MgHSe (space group C2/m) by r2SCAN+rVV10 -> electron effective mass along [010] 0.25 m_0, me* along a 0.25 m_0, me* (⊥ ab) 1.0 m_0
Ca2In3PaTe6 (space group #12) by r2SCAN+rVV10 -> occupation n_5s per In atom 1.9, occupied In 5s band center relative to the valence band maximum -3.52 eV, occupation n_5p per In atom 1.1, occupation n_6d per Pa atom 3.0, occupation n_5f per Pa atom 1.7, occupied Pa 5f band center relative to the valence band maximum -1.42 eV
C6H8FNO2 (space group P41) by r2SCAN+rVV10 shifted to the HSE06 gap -> direct absorption onset at α = 1 μm⁻¹ 7.17 eV, calculated absorption onset relative to the band gap 0.03 eV, direct absorption onset at α = 10 μm⁻¹ 7.67 eV, direct absorption coefficient at 589 nm 0.00 per μm, ideal solar cell efficiency for a 0.5 μm thick absorber with direct absorption only 0.0 %
IrAl3 (space group P42/mnm) by DFT-r2SCAN -> real part of the dielectric function at 633 nm 12, ε″(633 nm) 24
SrIr2Sn2 (space group #139) by DFT-r2SCAN -> worst-axis resistivity scaling figure of merit ρ0 × λ 28.4 ×10⁻¹⁶ Ω m²
FeAuO3 (space group C2/m) by r2SCAN+U -> dNN(Fe–O) 1.91 Å, dNN(Au–O) 1.97 Å
CePuPt2As2 (space group #164) by DFT-r2SCAN -> dNN(Pt–As) 2.50 Å, dNN(Pu–As) 3.15 Å, dNN(Ce–Pt) 3.19 Å
Sc6Ge2As3Te (space group #12) by DFT-r2SCAN -> dNN(Sc–As) 2.67 Å, dNN(Sc–Ge) 2.76 Å, dNN(Sc–Te) 2.90 Å
CaPtAl4 (space group #63) by DFT-r2SCAN -> mean atomic volume 18.7 Å^3/atom
Ta2O5 (space group #8) by DFT-r2SCAN -> mean Ta Bader volume 9.2 Å³, mean O Bader volume 13.5 Å³
WFeNi2 (space group #119) by DFT-r2SCAN -> dNN(Fe–Ni) 2.55 Å, dNN(W–Fe) 2.55 Å, dNN(W–Ni) 2.55 Å
BaNiZn3 (space group Pm-3m) by DFT-r2SCAN -> electronic density of states at the Fermi level N(EF) 0.31 per eV per atom
wurtzite BeSe by DFT-r2SCAN -> elastic constant C11 160 GPa, elastic constant C12 45.8 GPa, elastic constant C13 29.3 GPa, elastic constant C33 185 GPa, elastic constant C44 47.1 GPa
Mn2VF8 (space group #121) by r2SCAN + SOC -> m_orb(Mn) for M ∥ c -0.004 μB, m_orb(V) for M ∥ c -0.022 μB, manganese orbital moment m_orb for S ∥ a -0.003 μB, vanadium orbital moment m_orb for S ∥ a -0.022 μB
Tl3Pr2DyTe6 (space group #12) by r2SCAN+rVV10 -> me* along a 0.40 m_0, electron effective mass along [010] 0.48 m_0, me* (⊥ ab) 3.4 m_0
Cu2NiIrO6 (space group #1) by r2SCAN+U -> hull distance 104 meV/atom, D_calc 7.70 g/cm^3, formation energy E_f calculated with spin–orbit coupling (SOC) -0.831 eV/atom
SrFeF6 (space group R-3m) by r2SCAN+U -> Sr 4d contribution to N(EF) in states per eV per Sr atom 0.019, Fe 3d contribution to N(EF) in states per eV per Fe atom 0.77, F 2p contribution to N(EF) in states per eV per F atom 0.29
CaPtInGa (space group C2/m) by DFT-r2SCAN -> unscreened free-electron (Drude) plasma energy 4.79 eV, smallest eigenvalue of the unscreened plasma frequency tensor 3.92 eV, lowest plasmon energy 12.69 eV, −ε′/ε″ (633 nm) 0.16, solar absorptance αs (opaque) 40 %, T_lum (film thickness 10 nm) 29 %
ZrV2Pd4As4 (space group #6) by DFT-r2SCAN -> calculated band gap Eg 0.00 eV
MgMn3O(PO4)3 (space group #11) by r2SCAN+U -> mean net atomic charge of Mg from Bader analysis 1.80 e, mean net atomic charge of Mn from Bader analysis 1.91 e, mean net atomic charge of P from Bader analysis 3.89 e, mean net atomic charge of O from Bader analysis -1.48 e
ZnV3O8 (space group #11) by r2SCAN+U -> effective density of states at the valence band edge at room temperature 6.6e+20 cm^-3, E(VB) − E(VB−1) in the spin channel of the valence-band maximum 0.00 eV, E_VBM − E_VBM(opposite spin) 1.88 eV
V7Al (space group #65) by DFT-r2SCAN -> electronic density of states at the Fermi level N(EF) 1.16 per eV per atom
AgHg2AlS4 (space group #121) by DFT-r2SCAN -> electron band mass 0.15 m_0
CaIrAuGa2 (space group #129) by DFT-r2SCAN -> Ca 3d contribution to N(EF) in states per eV per Ca atom 0.32, Ir 5d contribution to N(EF) in states per eV per Ir atom 0.50, Au 5d contribution to N(EF) in states per eV per Au atom 0.12, Ga 4s contribution to N(EF) in states per eV per Ga atom 0.084, Ga 4p contribution to N(EF) in states per eV per Ga atom 0.44